According to PBE, Na2Zn2SiSe [P4mm] (remark: doubtful: the gap is so narrow that the bands may be inverted) has an effective mass of electrons of 0.13 m0.

According to HSE06, KYPdO3 [Imm2] has a calculated Eg of 2.6 eV.